Simulation summary

Al10TiTa (#148) (ε_biax = -0.5% in the (11-20) plane) was studied in DFT (r2SCAN), where its volume equals 15.8 Å³ per atom. Within SevenNet-0 (machine-learned potential), In4C3 (#166) is found to have a volume of 16.7 Å³ per atom. Within DFT (LDA), CrPt4Ni3 (I4/mmm) (-1.2% uniaxial strain along [001]) is found to have a volume of 12.6 Å³ per atom. Within MACE-MPA-0 (machine-learned potential), Co2Zr2Sc3 (#12) (under an applied pressure of 12 GPa) is found to have a volume of 17.3 Å³ per atom.